Simulation summary

A 2D sheet of TiMn$_{2}$S$_{6}$ in C2/m, no. 12 (2 layers thick) was studied in r²SCAN+rVV10, where its magnetic moment equals 0.67 μB per atom.
Within DFT (r2SCAN), the (101) facet of HfMnAu$_{4}$ in P4/mmm, no. 123 (9.6-Å-thick slab) is found to have a magnetic moment of 0.72 μB per atom.
Within hybrid DFT (HSE06), Ni$_{2}$MnFe in C2, no. 5 is found to have a magnetic moment of 2.06 μB per atom.
Sr$_{2}$UCoO$_{6}$ in Fm-3m, no. 225 was studied in DFT (r2SCAN), where its magnetic moment equals 0.30 μB per atom.
Within DFT (r2SCAN), Ti$_{4}$Fe$_{3}$Ir in P4/mmm, no. 123 (remark: doubtful) is found to have a magnetic moment of 0.12 μB per atom.
Fe$_{2}$Ir$_{3}$Zn in P4/mmm, no. 123 was studied in DFT (LDA), where its magnetic moment equals 0.58 μB per atom.
FeCo3Pd3 in Imm2 was studied in DFT (r2SCAN) (remark: doubtful: it relaxed to a cell whose proportions differ from the given one's by over 8%), where its magnetic moment equals 1.41 μB per atom.
Within DFT (PBEsol), the (100) facet of La$_{2}$Mn$_{2}$O$_{3}$Se$_{2}$ in I4/mmm, no. 139 (4.0-Å-thick slab) (remark: not the ground state) is found to have a magnetic moment of 1.11 μB per atom.
Within vdW-DF2, the (010) facet of PbCl2-type europium dichloride (8.8-Å-thick slab) is found to have a magnetic moment of 2.33 μB per atom.
MgZn$_{2}$NiO$_{4}$ in Cmmm, no. 65 was studied in hybrid DFT (HSE06), where its magnetic moment equals 0.25 μB per atom.
Within DFT (PBEsol), L12 CoNi3 in Pm-3m is found to have a magnetic moment of 0.92 μB per atom. Experimentally, Co0.25Ni0.75 (alloy, Fm-3m) has a saturation moment per atom of 0.89 μB.
Within WC, the (10-11) facet of D019 Fe$_{3}$Ge (15.1-Å-thick slab) is found to have a magnetic moment of 1.53 μB per atom.
The (100) facet of MnFe$_{2}$Ni$_{3}$ in C2/m, no. 12 (14.9-Å-thick slab) was studied in DFT (r2SCAN), where its magnetic moment equals 1.98 μB per atom.
A sheet of PuBr3 in Cmcm (1 layer) was studied in LDA+U, where its magnetic moment equals 1.25 μB per atom.
The (110) facet of TiRuFeAl in F-43m, no. 216 (8.4-Å-thick slab) was studied in DFT (PBEsol), where its magnetic moment equals 0.24 μB per atom.
Within hybrid DFT (HSE06), the (110) surface of Mn2Fe3Co2 in C2/m (11.4 Å film) is found to have a magnetic moment of 3.00 μB per atom.